Computed values

We ran r²SCAN on LaF (P-3m1, #164) and found that its heat of formation is -2.97 eV per atom.
When BaU₂O₆ (Fm-3m, #225) is calculated with r2SCAN+U, the heat of formation is -3.47 eV per atom.